First-principles data

compound & space group & system & functional & result \\
\hline
Ta₅W₂Mo₂B₂ (tantalum tungsten molybdenum boride) & Cmmm, orthorhombic & spin-orbit: if heavy & the Boltzmann equation for a metal (r2SCAN, scaled by Ziman's formula, with PBEsol's spin-orbit correction) & phonon-limited resistivity at 77 K by Ziman's formula in r2SCAN, with any correction for spin-orbit coupling 1.24 μΩ cm \\
cadmium sulphide (CdS) & F-43m, cubic & temperature: 300, grain: 50 & Boltzmann equation in PET-MAD, on a structure that the potential relaxed and DFT didn't & mean lattice thermal conductivity in grains of 50 nm at 300 K by the Boltzmann equation in a learned potential 4.48 W/(m K) \\